Calculated properties

| formula | symmetry | case | functional | result |
|---|---|---|---|---|
| Mg2Sc6O | No. 225 | (001) in-plane biaxial strain of -3.6% | DFT-HSE06 | volume 20.1 Å³/atom |
| C4H10Br2CuN10 | No. 2 | - | DFT (LDA) | largest spin moment on one atom 0.465 μB |